Calculations on Ag2Ni2AsO6 (C2/m) with r²SCAN yield a calculated total gap width in the non-metallic spin channel of 1.88 eV.

With r²SCAN+U, we obtain for Ni₂AlO₄ (Fd-3m, no. 227) a calculated total gap width in the non-metallic spin channel of 4.04 eV.